{"formula": "Zr3Ti6CN2", "sg": "C2/m, no. 12", "xc": "vdW-DF3-opt2", "remark": "doubtful: it includes the strain energy of another functional's geometry", "energy of mixing ΔE_mix (reference states: ZrTi2N and ZrTi2C, both in space group Cmmm) [meV/atom]": -3.766}